First-principles data

We ran PBE on WTiIr2Co4 (space group Amm2) and found that its theoretical VBM–CBM gap is 0.00 eV.